{"formula": "alpha-quartz GeO2", "sg": "P3121", "case": "Ge vacancy (V_{Ge}), charge -4, atom: Ge with 5 O at 1.78 to 1.92 Å and 1 Ge at 2.69 Å, 1.9 Å from the defect", "xc": "r2SCAN ΔSCF", "remark": "such values missed their lab check", "ΔEB(Ge 2p) due to final-state effects (vs. the pristine host) [eV]": -0.09}
{"formula": "Ge", "case": "pair made of substitutional N and an interstitial O atom (N_{Ge}–O_{i}), at the measured lattice, charge +1, atom: Ge with 1 O at 1.76 Å, 1 N at 2.04 Å and 2 Ge at 2.51 Å, 1.8 Å from the defect", "xc": "r2SCAN ΔSCF", "remark": "such values missed their lab check; one k-point can split like atoms by about 0.3 eV; less sure, as charge may have moved towards the hole", "ΔEB(Ge 2p) due to final-state effects (vs. the pristine host) [eV]": 0.37}